Computed values

According to ωB97M-V//ωB97X-D3(BJ), the dissociation of CoI₃ into CoI₂ and I in the gas phase (remark: not checked against measurements; unsure, as CCSD(T) disagrees) has a bond dissociation energy at 0 K of 0.50 eV.

According to CCSD(T)//ωB97X-D3(BJ), the gas-phase dissociation Si(SiMe3)F2 → SiF2 + SiMe3 (remark: not checked against measurements) has a bond dissociation energy at 0 K of 1.35 eV.

At the B2GP-PLYP-D3(BJ)//ωB97X-D3(BJ) level, the dissociation of TiHF into TiF and H in the gas phase (remark: not checked against measurements) shows a bond dissociation energy at 0 K of 2.75 eV.

According to PBE0-D3(BJ)//ωB97X-D3(BJ), the dissociation of BrNO into NO and Br in the gas phase (remark: not checked against measurements) has a bond dissociation energy at 0 K of 1.24 eV.

According to B2GP-PLYP-D3(BJ)//ωB97X-D3(BJ), the gas-phase dissociation SiMe3(SH) → SiMe2(SH) + CH3 (remark: not checked against measurements) has a bond dissociation energy at 0 K of 3.78 eV.

At the ωB97M-V//ωB97X-D3(BJ) level, the gas-phase dissociation Ge(OEt) → Ge + OEt (remark: not checked against measurements; an atom's spin-orbit lowering may be too small; a structure keeps a stray imaginary mode) shows a bond dissociation energy at 0 K of 3.61 eV.

According to B2GP-PLYP-D3(BJ)//ωB97X-D3(BJ), the dissociation of ClCN into CN and Cl in the gas phase (parent molecule: cyanogen chloride) (remark: not checked against measurements) has a bond dissociation energy at 0 K of 4.48 eV.

At the ωB97M-V//ωB97X-D3(BJ) level, the gas-phase dissociation [AlMe2(OiPr)]2 → AlMe2(OiPr) + AlMe2(OiPr) (remark: not checked against measurements) shows a bond dissociation energy at 0 K of 2.60 eV.

At the PBE0-D3(BJ)//ωB97X-D3(BJ) level, the dissociation of GeH₂F₂ into GeH₂F and F in the gas phase (remark: not checked against measurements) shows a bond dissociation energy at 0 K of 5.36 eV.

At the PBE0-D3(BJ)//ωB97X-D3(BJ) level, the gas-phase dissociation BCl2(StBu) → BCl2 + StBu (remark: not checked against measurements) shows a bond dissociation energy at 0 K of 4.33 eV.

At the r²SCAN-D4//ωB97X-D3(BJ) level, the dissociation of CHFClBr into CHFBr and Cl in the gas phase (remark: not checked against measurements) shows a bond dissociation energy at 0 K of 3.31 eV.

According to B2GP-PLYP-D3(BJ)//ωB97X-D3(BJ), the dissociation of TeO₂F₂ into TeO₂F and F in the gas phase (remark: not checked against measurements) has a bond dissociation energy at 0 K of 3.45 eV.

According to ωB97M-V//ωB97X-D3(BJ), the dissociation of BH₂(SiH₃) into BH(SiH₃) and H in the gas phase (remark: not checked against measurements) has a bond dissociation energy at 0 K of 4.33 eV.

At the PBE0-D3(BJ)//ωB97X-D3(BJ) level, the gas-phase dissociation ZnMe(SH) → Zn(SH) + CH3 (remark: not checked against measurements) shows a bond dissociation energy at 0 K of 3.02 eV.

According to CCSD(T)//ωB97X-D3(BJ), the gas-phase dissociation nPrNH2 → CH3CH2CHNH2 + H (parent molecule: propylamine) (remark: not checked against measurements) has a bond dissociation energy at 0 K of 3.90 eV.

According to B2GP-PLYP-D3(BJ)//ωB97X-D3(BJ), the dissociation of SnCl₂Br into SnCl₂ and Br in the gas phase (remark: not checked against measurements) has a bond dissociation energy at 0 K of 1.28 eV.